First-principles data

According to RPBE//rev-vdW-DF2, CH3CH2CH2C(ads) → CH3CH2CHC(ads) + H(ads) on the Ir(100) surface (remark: not checked against measurements) has an energy change of the surface reaction, each species adsorbed on its own of 0.04 eV.